DFT results

Crystal  System  Method  Remark  lg(k_rev/s⁻¹) at 300 °C, site-normalised, unit coverages
reaction CH₃CH₂OH* + O* → CH₃CH₂O* + OH* on Ru(0001) precovered with 9.8 O per nm²  supercell area of 1.02 nm²  harmonic transition-state theory on optB88-vdW//rev-vdW-DF2  the same calculation in rev-vdW-DF2 missed its lab check on clean surfaces' barriers  12.3
CH₃CH₂I(a) → CH₃CHI(a) + H(a) on the Mo(110) surface with a preadsorbed oxygen density of 10.7 atoms/nm²  supercell area of 1.12 nm²  harmonic transition-state theory on rev-vdW-DF2  this method missed its lab check on clean surfaces' barriers; the layer rearranges into a higher form than its reference, and a lower one may exist; an adsorbed state may be short-lived; the layer rearranges into a lower form than its reference; the layer has a lower arrangement that the search missed; further bonds break past the saddle  6.0
the reaction RhCp(CO)* → Rh(Cp)* + CO* on Rh(100)  -  harmonic transition-state theory on r2SCAN+rVV10//rev-vdW-DF2  the same calculation in rev-vdW-DF2 missed its lab check on barriers  12.4
CO₂* → CO* + O* on Ir(211) precovered with 7.3 × 10¹⁴ CO cm⁻²  supercell area of 1.09 nm²  harmonic transition-state theory on rev-vdW-DF2  this method missed its lab check on clean surfaces' barriers; the layer rearranges into a higher form than its reference, and a lower one may exist; the layer has a lower arrangement that the search missed; the barrier may be too high, as the path starts above the reactants' lowest state; counts from the reactant's rearranged layer  -1.3